formula; symmetry; case; method; result; experiment
lonsdaleite (C); P6_3/mmc, hexagonal; at 2 GPa; GFN1-xTB (tight binding); effective mass of electrons 0.51 m_e; C (diamond, Fd-3m) at ambient pressure: electron mass = 0.386 m_e (single crystal, conductivity, time-resolved cyclotron resonance)
Ta2C3; Pnma; -; PET-OMAD-S (machine-learned potential); compression modulus 244 GPa; -